Calculated properties

* Nb_4 cluster on the clean distorted cubic TaN(100) surface, most stable flat-lying geometry: PBEsol (remark: a soft, vacancy-free slab, unlike the real crystal) minimum Nb–Nb distance within the cluster 2.57 angstrom, d$_{min}$ to surface N 2.03 angstrom, net Bader charge of the cluster 1.07 e, Hirshfeld-partitioned net spin moment on the supported cluster 0.0 Bohr magnetons, E$_{adh}$, frozen free-cluster reference (positive = bound) 13.12 eV